Calculated properties

- Sr2CuSi (R3m): r2SCAN+rVV10 heat of formation -0.3 eV atom⁻¹